Simulation summary

Formula & Symmetry & System & Functional & Result & measured \\
\hline
CsCl-type TiCo & - & - & r2SCAN meta-GGA & lattice constant a 2.987 Å; ρ 6.654 g/cm3; ⟨d$_{NN}$⟩ 2.587 Å; shortest Ti nearest-neighbour distance 2.587 Å; distance from titanium to the furthest atom in its first coordination sphere 2.587 Å & a = 2.99 Å (A2, probably ordered as B2 type) \\
As1 S2 Sc3 & No. 164 & - & r2SCAN meta-GGA & lattice constant a 3.753 Å; unit-cell edge length c 9.160 Å; ρ 4.071 g/cm3; ⟨d$_{NN}$⟩ 2.642 Å & - \\
Cu1 O1 Te1 Y1 & No. 129 & at 5 GPa & HSE06 hybrid DFT & lattice constant a 3.927 Å; unit-cell edge length c 9.154 Å; ρ 6.965 g/cm3; ⟨d$_{NN}$⟩ 2.428 Å; ⟨d$_{NN}$⟩ (Te site, 4-fold coordination) 2.622 Å & - \\
Hf2 Se3 Ta1 Te3 & No. 156 & (0001) biaxial strain, ε = -4.5% & r2SCAN+D3(BJ) & lattice constant a 3.585 Å; unit-cell edge length c 20.03 Å; ρ 8.623 g/cm3; ⟨d$_{NN}$⟩ 2.704 Å; shortest Se nearest-neighbour distance 2.593 Å; distance from selenium to the furthest atom in its first coordination sphere 2.635 Å & - \\
Pt2 S4 Se2 Sn1 & No. 156 & - & r2SCAN+D3(BJ) & lattice constant a 3.638 Å; unit-cell edge length c 16.43 Å; ρ 7.014 g/cm3; ⟨d$_{NN}$⟩ 2.482 Å; shortest Se nearest-neighbour distance 2.480 Å; distance from selenium to the furthest atom in its first coordination sphere 2.659 Å & - \\
GaAlSSe2 & Cc & - & r2SCAN meta-GGA & lattice constant a 6.611 Å; b-axis lattice constant 11.63 Å; unit-cell edge length c 6.660 Å; ρ 3.925 g/cm3; ⟨d$_{NN}$⟩ 2.291 Å; β (conventional cell) 108.6 ° & - \\
S3 Se2 Te1 Zr3 & No. 8 & (001) biaxial strain, ε = +0.75% & r2SCAN+D3(BJ) & lattice constant a 19.64 Å; b-axis lattice constant 3.790 Å; unit-cell edge length c 6.227 Å; ρ 4.701 g/cm3; ⟨d$_{NN}$⟩ 2.619 Å; shortest Se nearest-neighbour distance 2.666 Å & - \\
hexagonal Pd$_{2}$Ge & - & - & r2SCAN meta-GGA & lattice constant a 6.682 Å; unit-cell edge length c 3.500 Å; ρ 10.51 g/cm3; ⟨d$_{NN}$⟩ 2.530 Å; shortest interatomic distance involving Pd 2.479 Å & a = 6.712, c = 3.408 Å (Fe2P type), density 10.69 g/cm³ (Fe2P type, X-ray density) \\
Br2 H1 Lu1 & No. 194 & - & rVV10 & lattice constant a 3.759 Å; unit-cell edge length c 13.96 Å; ρ 6.528 g/cm3; ⟨d$_{NN}$⟩ 2.535 Å & - \\
stannite Cu2ZnGeS4 & I-42m & -0.5% biaxial strain in the (001) plane & HSE06 hybrid DFT & lattice constant a 5.281 Å; unit-cell edge length c 10.79 Å; ρ 4.340 g/cm3; ⟨d$_{NN}$⟩ 2.273 Å; shortest S nearest-neighbour distance 2.241 Å; distance from sulfur to the furthest atom in its first coordination sphere 2.361 Å & unstrained Cu2ZnGeS4 (I-42m): a = 5.342 Å (reported as stannite, Cu/Zn disorder likely, X-ray diffraction); unstrained Cu2ZnGeS4 (stannite, I-42m): density 4.354 g/cm³ (300 K, X-ray) \\
Ba1 Ge3 Ir1 & No. 107 & - & r2SCAN meta-GGA & lattice constant a 4.562 Å; unit-cell edge length c 10.25 Å; ρ 8.527 g/cm3; ⟨d$_{NN}$⟩ 2.655 Å & - \\
Ga1 In3 S1 Se3 & No. 8 & +1.5% axial strain in the [001] direction & r2SCAN+D3(BJ) & lattice constant a 16.67 Å; b-axis lattice constant 3.896 Å; unit-cell edge length c 6.889 Å; ρ 5.117 g/cm3; ⟨d$_{NN}$⟩ 2.535 Å; shortest Se nearest-neighbour distance 2.465 Å & - \\
K2 Se4 Tl1 V1 & No. 121 & at 0.5 GPa & r2SCAN meta-GGA & lattice constant a 7.869 Å; unit-cell edge length c 7.718 Å; ρ 4.513 g/cm3; ⟨d$_{NN}$⟩ 2.627 Å; shortest K nearest-neighbour distance 3.250 Å; distance from potassium to the furthest atom in its first coordination sphere 3.250 Å & - \\
Ba4 Ca1 Te5 & No. 139 & (110) biaxial strain, ε = +1.6% & HSE06 hybrid DFT & lattice constant a 4.943 Å; unit-cell edge length c 35.07 Å; ρ 4.758 g/cm3; ⟨d$_{NN}$⟩ 3.396 Å; shortest Te nearest-neighbour distance 3.306 Å; distance from tellurium to the furthest atom in its first coordination sphere 3.647 Å & - \\
Ge1 O4 Ti1 & No. 9 & - & r2SCAN meta-GGA & lattice constant a 5.591 Å; unit-cell edge length c 9.236 Å; ρ 2.485 g/cm3; ⟨d$_{NN}$⟩ 1.746 Å; β (conventional cell) 91.79 °; shortest O nearest-neighbour distance 1.733 Å & - \\
Cd6 S1 Se1 Te4 & No. 156 & - & r2SCAN meta-GGA & lattice constant a 4.510 Å; unit-cell edge length c 22.09 Å; ρ 5.532 g/cm3; ⟨d$_{NN}$⟩ 2.730 Å & - \\
Bi1 F1 Te1 & No. 186 & - & r2SCAN meta-GGA & lattice constant a 4.173 Å; unit-cell edge length c 11.10 Å; ρ 7.052 g/cm3; ⟨d$_{NN}$⟩ 2.699 Å; shortest Bi nearest-neighbour distance 2.548 Å; distance from bismuth to the furthest atom in its first coordination sphere 2.548 Å & - \\
TaPd2Ni & P4/mmm & - & r2SCAN meta-GGA & lattice constant a 3.830 Å; unit-cell edge length c 3.900 Å; ρ 13.13 g/cm3; ⟨d$_{NN}$⟩ 2.708 Å; shortest Ta nearest-neighbour distance 2.708 Å; distance from tantalum to the furthest atom in its first coordination sphere 2.733 Å & - \\
Li3 Nb1 S3 Te1 & No. 160 & - & r2SCAN meta-GGA & lattice constant a 9.027 Å; unit-cell edge length c 10.04 Å; ρ 2.372 g/cm3; ⟨d$_{NN}$⟩ 2.390 Å; shortest Te nearest-neighbour distance 2.618 Å; distance from tellurium to the furthest atom in its first coordination sphere 2.909 Å & - \\
NbTe2Br2 & P-1 & +4.5% biaxial strain in the (001) plane & r2SCAN+D3(BJ) & lattice constant a 7.102 Å; b-axis lattice constant 7.350 Å; unit-cell edge length c 7.631 Å; ρ 5.405 g/cm3; ⟨d$_{NN}$⟩ 2.779 Å; shortest Br nearest-neighbour distance 2.860 Å & - \\
Ga1 Ru2 Y2 & No. 71 & - & r2SCAN meta-GGA & lattice constant a 4.149 Å; b-axis lattice constant 5.695 Å; unit-cell edge length c 8.457 Å; ρ 7.474 g/cm3; ⟨d$_{NN}$⟩ 2.708 Å & - \\
Cu2 Ni1 Sr1 & No. 160 & - & r2SCAN meta-GGA & lattice constant a 4.135 Å; unit-cell edge length c 15.44 Å; ρ 5.958 g/cm3; ⟨d$_{NN}$⟩ 2.520 Å & - \\
Ba1 Sr1 Te2 & No. 123 & +2% axial strain in the [001] direction & r2SCAN meta-GGA & lattice constant a 4.869 Å; unit-cell edge length c 7.039 Å; ρ 4.778 g/cm3; ⟨d$_{NN}$⟩ 3.443 Å; shortest Sr nearest-neighbour distance 3.443 Å; distance from strontium to the furthest atom in its first coordination sphere 3.519 Å & - \\
body-centered cubic V & - & - & r2SCAN meta-GGA & lattice constant a 2.981 Å; ρ 6.383 g/cm3; ⟨d$_{NN}$⟩ 2.582 Å; shortest V nearest-neighbour distance 2.582 Å; distance from vanadium to the furthest atom in its first coordination sphere 2.582 Å & a = 3.028 Å (bcc, calcium-reduced metal), density 5.96 g/cm³ (cubic) \\